Computed values

When Bi on the Cd site in hexagonal CdS is calculated with DD-RSH-CAM (remark: a further charge may be stable), the lowest stable net charge is 0.00 e.

We ran RPBE//rev-vdW-DF2 on the dissociation of adsorbed HCOOH into adsorbed HCOO and H on I-precovered Mo(110) (5.3 I atoms per nm²) (cell cross-section 1.12 nm^2) (remark: the layer rearranges into a higher form than its reference, and a lower one may exist; the top lies below the separated reactants or products) and found that its activation barrier for the back reaction starting from separately adsorbed products is 1.26 eV and its ΔETS relative to the clean surface (gas-phase reference for both) is 0.52 eV.

We ran harmonic transition-state theory on r²SCAN+rVV10//rev-vdW-DF2 on HCl* dissociation to Cl* + H* on Cl-precovered (9.1 nm⁻²) Si-terminated NbSi₂(10-12) (cell cross-section 1.53 nm^2) (remark: the same calculation in rev-vdW-DF2 missed its lab check on clean surfaces' barriers; the surface itself rearranges; the layer rearranges into a lower form than its reference; the layer has a lower arrangement that the search missed; counts from the reactant's rearranged layer; the search may have missed a lower arrangement of the layer; may include a further rebuilding of the surface) and found that its log10 of the rate constant of the forward reaction in s⁻¹ at 200 °C is 2.1, its log10 of the rate constant of the forward reaction in s⁻¹ at 300 °C is 3.6 and its log10 of the rate constant of the forward reaction in s⁻¹ at 400 °C is 4.7.

We ran r²SCAN+rVV10 on rescaled r²SCAN geometries on interstitial S in TaN [P-62m] (S takes a site of N and pushes that atom out, under 1 bar of S2, if no compound forms) (remark: not checked against measurements; the small cell strains the interstitial, raising its energy) and found that its log10 of the sulfur solubility (atoms per host atom) at 100 °C is -55.5, its log10 of the sulfur solubility (atoms per host atom) at 400 °C is -33.0 and its log10 of the sulfur solubility (atoms per host atom) at 800 °C is -22.5.

When Zn on the Ge site in rutile GeO₂ (charge state 0, S = 1, approximately Cs symmetry) is calculated with PBEsol on HSE06 geometries (remark: another electronic state than HSE06's), the spin population summed over all Ge atoms is -0.04 electrons, the spin population summed over all O atoms is 1.89 electrons and the spin population summed over all Zn atoms is 0.16 electrons.

When the reaction Ge-S + HCl → Ge-Cl + H-S of one molecule with one Ge-S bond in vitreous GeS₂ (single 2.34 Å bond picked for low TS energy, attacked Ge 2-fold coordinated by S, leaving S 2-fold coordinated by Ge, bond angle at that S 83°) is calculated with r²SCAN+rVV10 (remark: this method missed its lab check on reaction energies; a learned potential made the glass), the ΔrG at 25 °C and gas partial pressures of 1 bar each is -0.23 eV, the ΔrG at 400 °C and gas partial pressures of 1 bar each is 0.28 eV and the ΔrG at 900 °C and gas partial pressures of 1 bar each is 0.92 eV.

We ran HSE06 hybrid DFT on vanadium on the Mg site in rutile MgF₂ and found that its nearest-neighbor V-F distance (charge state +2) is 1.80 Å, its V displacement from the ideal lattice site, charge state +2 is 0.00 Å, its nearest-neighbor V-F distance (charge state +1) is 1.92 Å, its V displacement from the ideal lattice site, charge state +1 is 0.00 Å, its nearest-neighbor V-F distance (charge state 0) is 2.04 Å and its V displacement from the ideal lattice site, charge state 0 is 0.00 Å.

We ran G0W0@ωB97X-D3(BJ)//ωB97X-D3(BJ) on gaseous NiCl2 (name: nickel dichloride) (remark: not checked against measurements) and found that its ionisation energy of occupied level 13, counted from the highest, degenerate levels grouped is 25.0 eV and its ionisation energy of occupied level 14, counted from the highest, degenerate levels grouped is 25.2 eV.